Q: What does HSE03 give for ordered K0.75Rb0.25ClF (Amm2)?
A: The volume is 23.6 Å³/atom.